Computed values

VMo2CrO6 in R3; DFT-LDA; formation energy per atom -2.27 eV atom⁻¹
GaAl2BP4 in Pmm2; r2SCAN+rVV10; formation energy per atom -0.46 eV atom⁻¹